First-principles data

r2SCAN predicts that the (010) surface of Na2ZnSiO4 (space group Pc) has an Ead (intact CH4, r2SCAN) of -0.17 eV.